Simulation summary

r2SCAN run on Al diffusion along the (20-21)[1-210] symmetric tilt grain boundary in hcp Ru (remark: this method missed its lab check) finished: ΔE_seg (reference: most stable solute site in bulk Ru, negative = segregation favored) = -0.61 eV